Simulation summary

According to PBEsol, a substitutional antimony impurity at the silicon site in TiRuSi (No. 62) (doped with 12.5% antimony) has a density of states N(E) averaged over approximately E_F ± 0.4 eV of 0.567 states/eV per atom.
At the PBEsol level, B substituting for C in Zr4SiC2 (Cmcm) (1 in 8) (remark: doubtful: it relaxed to a cell whose proportions differ from the given one's by over 8%) shows a density of states N(E) averaged over approximately E_F ± 0.4 eV of 0.505 states/eV per atom.
At the HSE06 level, a neutral Y vacancy (site 1 of 2) in Y4SnN2S (P-6m2) (32-atom cell) shows a density of states N(E) averaged over approximately E_F ± 0.4 eV of 0.282 states/eV per atom.
According to TM, AgSn2Sb3 (No. 9) has a density of states N(E) averaged over approximately E_F ± 0.4 eV of 0.166 states/eV per atom.
At the vdW-DF2 level, Ca2ScCu9 (No. 12) shows a density of states N(E) averaged over approximately E_F ± 0.4 eV of 0.579 states/eV per atom.
According to r2SCAN, a substitutional nickel impurity at the tantalum site (6-fold site) in Ta3B2 (No. 127) (substituted fraction x = 1/18) has a density of states N(E) averaged over approximately E_F ± 0.4 eV of 0.344 states/eV per atom.
According to LDA, a neutral S-on-Bi antisite in Y5Bi4S (I4/m) (30-atom cell) has a density of states N(E) averaged over approximately E_F ± 0.4 eV of 0.332 states/eV per atom.
At the vdW-DF2 level, Mo5Si3 (pentamolybdenum trisilicide) (No. 15) shows a density of states N(E) averaged over approximately E_F ± 0.4 eV of 0.670 states/eV per atom.
According to r2SCAN, a substitutional sulfur impurity at the oxygen site (site 4 of 4) in Sr4Cr3O10 (No. 139) (doped with 5% sulfur) (remark: not the ground state) has a density of states N(E) averaged over approximately E_F ± 0.4 eV of 0.352 states/eV per atom, a spin polarisation of the electronic states near the Fermi level of 98.15 %, a cell spin magnetic moment of 12 μB and a max. atomic spin moment m_s of 1.913 μB.
At the MS-B86bl level, a neutral palladium monovacancy in Bi2Pd (No. 225) (24-site supercell) shows a density of states N(E) averaged over approximately E_F ± 0.4 eV of 0.405 states/eV per atom.
At the HSE06 level, Ti2CN (P3m1) shows a density of states N(E) averaged over approximately E_F ± 0.4 eV of 0.246 states/eV per atom.
At the r2SCAN level, a neutral gallium monovacancy (6-fold site) in Pd6Ga8Al (No. 148) (30-site supercell) shows a density of states N(E) averaged over approximately E_F ± 0.4 eV of 0.256 states/eV per atom.
At the r2SCAN level, a neutral Ru-on-Ir antisite in La2RuIrP2O2 (P-4m2) (32-atom cell) shows a density of states N(E) averaged over approximately E_F ± 0.4 eV of 0.140 states/eV per atom.
At the HSE03 level, a neutral bismuth monovacancy in Zr10Ga3Bi3 (No. 189) (32-site supercell) shows a density of states N(E) averaged over approximately E_F ± 0.4 eV of 0.625 states/eV per atom.
At the r²SCAN+SOC level, a substitutional vanadium impurity at the hafnium site in HfTiNi2Ge4 (No. 99) (substituted fraction x = 1/4) shows a density of states N(E) averaged over approximately E_F ± 0.4 eV of 0.659 states/eV per atom.
According to PBEsol, Ag2CdPbTe4 (Fmm2) has a density of states N(E) averaged over approximately E_F ± 0.4 eV of 0.363 states/eV per atom.
At the HSE06 level, a substitutional silver impurity at the copper site in Pt7Cu2 (No. 162) (substituted fraction x = 1/6) shows a density of states N(E) averaged over approximately E_F ± 0.4 eV of 0.673 states/eV per atom.
According to r2SCAN, a neutral native lanthanum interstitial in LaRuCoB2 (No. 119) (25-site supercell) has a density of states N(E) averaged over approximately E_F ± 0.4 eV of 0.431 states/eV per atom.
At the optB88-vdW level, TiSn3S5Se3 (No. 1) (remark: doubtful: the average over energy may be far from the value at the Fermi level itself, and can even change the other way) shows a density of states N(E) averaged over approximately E_F ± 0.4 eV of 0.284 states/eV per atom.
According to HSE06, a neutral silver monovacancy in Au2AgTe4 (No. 15) (28-site supercell) has a density of states N(E) averaged over approximately E_F ± 0.4 eV of 0.381 states/eV per atom.
At the LDA level, Sc3MnAl3Si2 (P31m) (remark: not the ground state) shows a density of states N(E) averaged over approximately E_F ± 0.4 eV of 0.544 states/eV per atom, a spin polarisation of the electronic states near the Fermi level of -43.04 % and a max. atomic spin moment m_s of 2.172 μB.
At the HSE06 level, ZrTiTa2Sn2Te12 (No. 1) shows a density of states N(E) averaged over approximately E_F ± 0.4 eV of 0.334 states/eV per atom.
At the PBEsol level, a substitutional iron impurity at the chromium site in TiCr2Pt9 (No. 123) (substituted fraction x = 1/8) shows a density of states N(E) averaged over approximately E_F ± 0.4 eV of 0.912 states/eV per atom, a spin polarisation of the electronic states near the Fermi level of 39.82 %, a cell spin magnetic moment of 23.99 μB and a max. atomic spin moment m_s of 3.340 μB.
At the mBEEF level, V6Ga2CN (No. 12) shows a density of states N(E) averaged over approximately E_F ± 0.4 eV of 0.686 states/eV per atom.
According to HSE06, neutral hydrogen at an interstitial site in Hf3Rh2Al3 (No. 189) (24-site supercell) has a density of states N(E) averaged over approximately E_F ± 0.4 eV of 0.324 states/eV per atom.
At the HSE06 level, a substitutional copper impurity at the palladium site in Sc2Pd2Ge (No. 15) (substituted fraction x = 1/12) shows a density of states N(E) averaged over approximately E_F ± 0.4 eV of 0.352 states/eV per atom.
According to HSE06, Hf substituting for Zr (8-fold site) in Zr5Si3N (P63/mcm) (1 in 20) has a density of states N(E) averaged over approximately E_F ± 0.4 eV of 0.325 states/eV per atom.
At the HSE06 level, Ba3ScO (No. 221) (remark: doubtful: the average over energy may be far from the value at the Fermi level itself, and can even change the other way) shows a density of states N(E) averaged over approximately E_F ± 0.4 eV of 1.045 states/eV per atom.
According to HSE06, LaY5Bi6 (No. 12) has a density of states N(E) averaged over approximately E_F ± 0.4 eV of 0.099 states/eV per atom.
According to r2SCAN, neutral argon at an interstitial site in Nb4AlGeC2 (No. 187) (32-site supercell) has a density of states N(E) averaged over approximately E_F ± 0.4 eV of 0.423 states/eV per atom.
According to PBEsol, a substitutional gallium impurity at the germanium site in Li2BaCd2Ge2 (No. 166) (substituted fraction x = 1/8) has a density of states N(E) averaged over approximately E_F ± 0.4 eV of 0.316 states/eV per atom.
According to PBEsol, a substitutional vanadium impurity at the copper site (next to 4 Al and 4 Cu) in beta1-Cu3Al (substituted fraction x = 1/24) has a density of states N(E) averaged over approximately E_F ± 0.4 eV of 0.336 states/eV per atom, a spin polarisation of the electronic states near the Fermi level of -9.72 %, a cell spin magnetic moment of 2.594 μB and a max. atomic spin moment m_s of 1.803 μB.